{"compound": "glassy HfAl2O5", "system": "reaction Al-O + H2O → Al-OH + H-O of one molecule with one Al-O bond, at one 1.73 Å bond picked for a low transition state and for a low product, with the attacked Al bonded to 4 O, and the leaving O to 3 Al at angles of 116° and 125° to the bond", "method": "PBE0-D3(BJ) on r²SCAN+rVV10 geometries", "remark": "not checked against measurements; a learned potential made the glass; the search is unsure in glasses with a metal", "energy of the molecule beside the bond before it reacts (relative to the free gas and the empty glass) [eV]": 0.00}
{"compound": "free pair of neutral hydrogen and oxygen atoms", "system": "lowest electronic state found, relative to the separate atoms", "method": "scalar-relativistic LDA", "remark": "not checked against measurements", "interaction energy (0.25 Å apart) [eV]": 146.6, "interaction energy (0.3 Å apart) [eV]": 95.78, "interaction energy (0.35 Å apart) [eV]": 62.95, "interaction energy (0.4 Å apart) [eV]": 41.12, "interaction energy (0.45 Å apart) [eV]": 26.32, "interaction energy (0.5 Å apart) [eV]": 16.15}
{"compound": "amorphous In-Zn oxide (In:Zn = 5:1)", "system": "In atom (bonded to 6 O at 2.09 to 2.27 Å), defect-free, quenched sample 2", "method": "LAK on r²SCAN geometries", "remark": "such values missed their lab check, which had only other elements; a learned potential made the glass", "quadrupole coupling C_Q of ¹¹⁵In [MHz]": -151}
{"compound": "gas-phase reaction As(NHMe)3 → AsH(NHMe)2 + HN=CH2", "method": "transition-state theory on CCSD(T)//PBE0-D3(BJ)", "remark": "not checked against measurements", "log10 of the high-pressure rate constant in s⁻¹ (200 °C)": -11.6, "log10 of the high-pressure rate constant in s⁻¹ (300 °C)": -7.3, "log10 of the high-pressure rate constant in s⁻¹ (400 °C)": -4.2}
{"compound": "pristine Rh(111)", "system": "Cl atom (bonded to Si, and to Rh of the surface; one of 3 alike) of intact adsorbed SiCl4, coverage 1.01 per nm²", "method": "r²SCAN ΔSCF on r²SCAN+rVV10 geometries", "remark": "its lab check passed, but had no case like this; at best metastable, as a reacted form is lower", "core-level Cl 2p3/2 binding energy (from the Fermi level, calibrated to one measured line) [eV]": 200.50}
{"compound": "reaction Ru(Cp)* → Ru(cyclo[CCHCHCHCH])* + H* on Ru(0001) precovered with 3.9 O per nm²", "system": "1.02 nm² cell", "method": "harmonic transition-state theory on RPBE//rev-vdW-DF2", "log10 of the forward rate constant in s⁻¹ (200 °C)": -1.0, "log10 of the forward rate constant in s⁻¹ (300 °C)": 1.3, "log10 of the forward rate constant in s⁻¹ (400 °C)": 2.9, "log10 of the backward rate constant in s⁻¹ (300 °C, per site at unit coverages)": 13.1}
{"compound": "cleavage of iodine from surface-bound Al(CH3)3I, with Al(CH3)3 and I both staying adsorbed, on Al3Ti(110) terminated by aluminum", "method": "rev-vdW-DF2", "remark": "this method missed its lab check; only an estimate, as no saddle converged", "activation barrier from the adsorbed reactant [eV]": 0.16}
{"compound": "unsupported GaN(110) film (NaCl structure, Fm-3m, 10 cation layers)", "system": "bare", "method": "r²SCAN+rVV10", "remark": "not checked against measurements; it may have no barrier to the lower form; only metastable", "spacing between cation layers 1 and 2 (counted from the surface, mean of both faces) [Å]": 1.294, "spacing between cation layers 2 and 3 (counted from the surface, mean of both faces) [Å]": 1.640, "spacing between cation layers 3 and 4 (counted from the surface, mean of both faces) [Å]": 1.423, "spacing between cation layers 4 and 5 (counted from the surface, mean of both faces) [Å]": 1.535, "spacing between cation layers 5 and 6 (counted from the surface, mean of both faces) [Å]": 1.455}
{"compound": "gaseous AlMe2(dmae)⁺", "system": "doublet, cation of: (2-dimethylaminoethoxo)dimethylaluminium", "method": "ωB97X-D3(BJ)", "highest Hirshfeld spin population on one methyl ligand": 0.73, "Hirshfeld spin population on the 2-dimethylaminoethoxo ligand": 0.07}
{"compound": "β-Si3N4(0001) with 6.0 Cl and 6.0 NH per nm²", "system": "reaction Cl* + SiMe3(NMe2) → NMe2* + SiMe3Cl (SiMe3(NMe2) = (dimethylamino)trimethylsilane), 1.50 nm² cell, gas at 10 Pa", "method": "transition-state theory on r²SCAN+rVV10", "remark": "this method missed its lab check on sticking probabilities; the saddle covers only part of the step", "Arrhenius activation energy of the reaction from the adsorbed state (250 °C) [eV]": 3.70, "log10 of the prefactor of the reaction from the adsorbed state in s⁻¹ (250 °C)": 7.9, "log10 of the rate constant of the reaction from the adsorbed state in s⁻¹ (250 °C)": -27.8, "log10 of the reverse rate constant in s⁻¹ (250 °C)": -27.8, "log10 of the reaction probability per collision (250 °C)": -41.3}
{"compound": "half-monolayer (2×1) phase of O in triply coordinated sites on Mo(110)", "system": "C atom (bonded to H and 2 C; C-C 1.39 to 1.46 Å) of intact adsorbed MgCp2, coverage 0.89 per nm²", "method": "r²SCAN ΔSCF on r²SCAN+rVV10 geometries", "remark": "not checked against measurements; partly dissociated, with a bond stretched by over 18%", "core-level C 1s binding-energy shift (relative to C bonded to H, 2 C and Mg in gaseous MgCp2, after adding the adsorbate-free surface's work function) [eV]": -0.93, "initial-state part of the C 1s shift (relative to C bonded to H, 2 C and Mg in gaseous MgCp2, after adding the adsorbate-free surface's work function) [eV]": 1.69, "final-state (screening) part of the C 1s shift (relative to C bonded to H, 2 C and Mg in gaseous MgCp2, after adding the adsorbate-free surface's work function) [eV]": -2.62}
{"compound": "gas-phase dissociative ionization e⁻ + HfCl3(NEtMe) → HfCl3⁺ + NEtMe + 2 e⁻", "method": "r²SCAN-D4//ωB97X-D3(BJ)", "remark": "not checked against measurements", "thermochemical threshold energy at 0 K [eV]": 11.81}
{"compound": "interfacial P in the Rh(111)/Ta-TaN(0001) coincidence interface (Ta-terminated TaN, WC structure type)", "system": "one solute atom per 1.00 nm², matched at 16:13 surface cells, rotated by 13.9°, TaN strained by 1.5% and 1.5%", "method": "RPBE", "remark": "not checked against measurements; an idealized interface, with no sites tried inside the TaN", "segregation energy from a substitutional site in bulk Rh (negative if bound) (most stable site) [eV]": -0.68}
{"compound": "α-quartz SiO2", "system": "aluminum dopant on a silicon site (Al_Si), in its lowest form at each charge", "method": "hybrid DFT (HSE06)", "remark": "the supercell may bias an open shell's anisotropy; not checked against measurements", "transition level above the valence band top at a hydrostatic volume change of -1.5% (0/-1) [eV]": 1.313, "transition level above the valence band top at a hydrostatic volume change of +1.5% (0/-1) [eV]": 1.303, "transition level above the valence band top at -2% biaxial strain in the (001) plane (0/-1) [eV]": 1.323, "transition level above the valence band top at +2% biaxial strain in the (001) plane (0/-1) [eV]": 1.280, "transition level above the valence band top at -1% strain under uniaxial stress along [100] in the most favourable orientation (0/-1) [eV]": 1.306, "transition level above the valence band top at +1% strain under uniaxial stress along [100] in the most favourable orientation (0/-1) [eV]": 1.290}
{"compound": "regular network Al-O bond near the interface of a-InGa3Zn2O8 with an a-Al2O3 overlayer", "system": "0.1 Å into the amorphous InGa3Zn2O8 from interface 1, total charge 0, reaction: among the atoms of Al-O + H2, a step that breaks In-O and H-H and forms In-H, Zn-O and O-H", "method": "RPBE + transition-state theory with a kT/h prefactor", "remark": "one path at one site in one model; a more direct path may be much lower; not checked against measurements", "log10 of the zero-point-corrected forward rate per second (at 125 °C)": 2.0, "log10 of the zero-point-corrected forward rate per second (at 400 °C)": 6.7}
{"compound": "an interstitial O2 molecule in amorphous In-Ga oxide (In:Ga = 2:1)", "system": "at a site beside a void where it rests at charge 0 as a triplet O2 molecule, with O bonded to Ga at 2.33 Å, and O bonded to In at 2.41 Å", "method": "HSE06 (relaxed in HSE06)", "remark": "a learned potential made the glass; not checked against measurements, and a related check on crystals missed; one site in one model", "transition level below conduction band (0/-1) [eV]": 1.26}